Sn3Bi2Se3Te3 [#12], +3% biaxial strain in the (010) plane
functional: DFT-r2SCAN
density of states within about 0.4 eV of the Fermi level: 0.293 states/eV per atom
energy relative to the unstrained cell: 17.37 meV/atom
mean in-plane stress, positive in tension: 2.757 GPa

orthorhombic MnAl6, -0.75% uniaxial strain along [001]
functional: DFT-PBEsol
density of states within about 0.4 eV of the Fermi level: 0.344 states/eV per atom
energy relative to the unstrained cell: 0.376 meV/atom
uniaxial stress, positive in tension: -1.126 GPa

Ba2ScSnO6 [P4/mmm], P4/mmm order with 33% unlike pairs
functional: DFT-HSE06
density of states within about 0.4 eV of the Fermi level: 0.587 states/eV per atom

HfCo8 [I4/mmm], spins ferromagnetic
functional: DFT-PBEsol
density of states within about 0.4 eV of the Fermi level: 1.107 states/eV per atom
spin polarisation near the Fermi level: -57.39 %
largest spin moment on one atom: 1.394 μB

Sc3IrRhPb [I4/mmm], I4/mmm order with 100% unlike pairs
functional: DFT (LDA)
density of states within about 0.4 eV of the Fermi level: 0.599 states/eV per atom

Ge3Bi6SbAs2 [C2/m], on the lattice of Sn3Bi6SbAs2
functional: DFT-PBEsol
density of states within about 0.4 eV of the Fermi level: 0.573 states/eV per atom

Mg4Hf4Cu3AgZn4 [#215]
functional: rMS-RPBEl
remark: doubtful
density of states within about 0.4 eV of the Fermi level: 0.368 states/eV per atom

Pd4Cu3Ga [#69]
functional: rMS-RPBEl
density of states within about 0.4 eV of the Fermi level: 0.257 states/eV per atom

Pt4Cu5Al3 [#156]
functional: r2SCAN+rVV10
density of states within about 0.4 eV of the Fermi level: 0.319 states/eV per atom

Ti7Mo6 [#166], +1.5% biaxial strain in the (0001) plane
functional: MS2
density of states within about 0.4 eV of the Fermi level: 1.118 states/eV per atom

TaTi3Si4C8 [#160], at 4 GPa
functional: DFT-HSE06
density of states within about 0.4 eV of the Fermi level: 0.125 states/eV per atom

CuAsN2 [#5]
functional: SCAN
density of states within about 0.4 eV of the Fermi level: 0.419 states/eV per atom